Simulation summary

Within transition-state theory on optB88-vdW//r²SCAN+rVV10, MoOCl4 adsorbed on a full inhibitor layer of ethanol (bound by EtOH → C2H5O* + ½ H2; 5.9 per nm²), less one molecule per cell, on clean (110) facet of Mo (1.54 nm² surface unit cell) (remark: not checked against measurements; the adsorbed precursor is ionized, so this holds only at about one per cell; the reference layer relaxed to a lower form; with estimated vibrations) is found to have an activation energy for molecular desorption from the Arrhenius equation at 400 °C of 2.58 eV, a log10 k_des (k_des in s⁻¹) for desorption of the intact molecule at 250 °C of -8.3, a log10 k_des (k_des in s⁻¹) for desorption of the intact molecule at 400 °C of -2.7 and a log10 k_des (k_des in s⁻¹) for desorption of the intact molecule at 550 °C of 0.8. the oxygen–osmium neutral-atom pair in isolation (lowest potential curve found, separated-atom asymptote set to zero) was studied in scalar-relativistic MP2 (remark: not checked against measurements), where its interatomic potential at 0.2 Å equals 9483.3 eV, its interatomic potential at 0.3 Å equals 3777.1 eV, its interatomic potential at 0.35 Å equals 2514.5 eV, its interatomic potential at 0.4 Å equals 1731.5 eV, its interatomic potential at 0.45 Å equals 1230.2 eV and its interatomic potential at 0.5 Å equals 893.6 eV. Ge-doped wurtzite Al0.67Sc0.33N with Ge on 18.8% of cation sites and charge-compensating vacancies on 6.25% of cation sites (no applied stress, one SQS realization with cell contents Al20Sc16Ge9N48, uniformly poled (one domain)) was studied in r2SCAN (remark: not checked against measurements), where its elastic constant C11 equals 267 GPa, its elastic constant C12 equals 128 GPa, its elastic constant C13 equals 107 GPa, its elastic constant C33 equals 190 GPa and its elastic constant C44 equals 93 GPa. Within LDA, Hf-doped rutile TiO2 (6 Hf replacing Ti in 8 formula units) (single quasirandom supercell with Cm symmetry at zero stress, a ≤ b along the ideal rutile axes) (remark: the same calculation in PBEsol on the r2SCAN+rVV10 structure missed its lab check) is found to have an optical dielectric constant along the a axis of 5.13, an ε^∞_bb of 5.13 and a clamped-ion dielectric constant in the c direction of 5.85.